- Ga1 Ir2 Sc2 (space group #71): DFT (r2SCAN) reflectance (450 nm) 44 %, reflectance (550 nm) 40 %, reflectance (633 nm) 47 %, reflectance (650 nm) 48 %